Calculated properties

cubic boron nitride, carbon replacing nitrogen neighboring oxygen replacing nitrogen, charge 0, atom: O with 4 B at 1.59 to 1.74 Å, part of the defect by HSE06 ΔSCF on r2SCAN geometries (remark: such values missed their lab check) => ΔEB(O 1s) relative to O_N (q = +1) -0.88 eV
amorphous In-Ga-Zn oxide (In:Ga:Zn = 2:1:1), O atom (neighbours Ga at 1.87 Å (which has 5 O), In at 2.06 Å (6 O), In at 2.10 Å (5 O)), defect-free, quenched sample 3 by HSE06 ΔSCF on r2SCAN geometries (remark: not checked against measurements; a learned potential made the glass) => ΔBE(O 1s) relative to the O mean in the defect-free film -0.09 eV
bilayer of a-HfO₂ on top of a-InGaZn₄O₇, O atom (bonded to 2 Zn at 2.02 to 2.12 Å, 1 Hf at 2.10 Å and 1 In at 2.34 Å; 2.7 Å from the defect's centre; 1.0 Å into the amorphous InGaZn4O7 from the interface) at an O vacancy with added F (charge +1; 0.3 Å into the amorphous InGaZn4O7 from the interface) in a stack by HSE06 ΔSCF (remark: atoms' shifts narrowly missed their lab check; one small model of the interface) => O 1s chemical shift from the average binding energy in the bulk-like region of the amorphous InGaZn₄O₇ in the absence of the defect -0.56 eV
α-cristobalite SiO2(101) with 2.4 OSiMe3 and 2.4 OH per nm², O atom (in a molecule with no bond to the surface; bonded to C; accepting an H bond from O) of intact adsorbed acetic acid, coverage 0.61 per nm² by PBEsol ΔSCF on r2SCAN+rVV10 geometries (remark: not checked against measurements; one of several forms of this termination; at best metastable, as a reacted form is lower) => O 1s binding energy shift relative to O bonded to C in gas-phase AcOH -1.11 eV
amorphous In-Ga-Zn oxide (In:Ga:Zn = 4:1:1), O atom (neighbours Ga at 1.86 Å (which has 4 O), In at 2.06 Å (6 O), In at 2.17 Å (6 O); 3.73 Å from the defect) at an O vacancy holding one H (charge -1; as H on metal; the missing O was bonded to 3 In and 1 Ga; nearest metals In at 1.6 Å, In at 1.7 Å, In at 2.5 Å, In at 3.3 Å and In at 3.4 Å) by HSE06 ΔSCF on r2SCAN geometries (remark: not checked against measurements; a learned potential made the glass; it may ionize in a larger cell; metals trap two of the electrons, and in HSE06 such forms are almost never as stable as charge +1; without the cell's charged background, about 0.2 eV higher per unit of positive charge) => ΔBE(O 1s) relative to the O mean in the defect-free film -0.43 eV
TaN(001)–amorphous HfO₂–TaN(001) junction with O added at an areal density of 4.8 nm⁻², O atom (bonded to 2 Ta at 2.01 to 2.09 Å and 1 Hf at 2.14 Å; 1.7 Å into the amorphous HfO2 from the electrode's outer plane) in a stack by r2SCAN ΔSCF (remark: atoms' shifts narrowly missed their lab check; one small model of the interface; the stack has a lower, rebuilt form; the shift's zero is unsure by a few tenths of an eV) => core-level shift (CLS) of O 1s from its mean binding energy in amorphous HfO₂ between 3 and 5.5 Å from the metal -0.38 eV
SiO2 on Si(001) under 1.5% biaxial tension, O atom (bonded to 2 Si at 1.63 to 1.68 Å with an angle of 121°; 3.3 Å from the defect's centre; 0.5 Å into the Si from the interface) at a Si dangling bond (backed by three Si, a model of the Pb1 centre) (charge 0; spin moment 1 μB; 1.1 Å into the Si from the interface) in a stack by r2SCAN ΔSCF on HSE06 geometries (remark: atoms' shifts narrowly missed their lab check; one small model of the interface; the mean of any spin-split line; includes this model's interface dipole) => O 1s chemical shift from the average binding energy in the bulk-like region of the amorphous SiO₂ in the absence of the defect -1.57 eV
anatase titanium dioxide (space group I4₁/amd, no. 141), aluminum replacing titanium neighboring hydrogen at an interstitial site, charge 0, atom: O with 2 Ti at 1.90 to 1.91 Å and 1 Al at 1.91 Å, 1.9 Å from the defect by r2SCAN ΔSCF (remark: such values missed their lab check) => O 1s BE shift vs. pristine crystal -0.07 eV, O 1s BE shift due to initial-state effects, relative to the perfect lattice -0.32 eV, ΔEB(O 1s) due to final-state effects (vs. the pristine host) 0.25 eV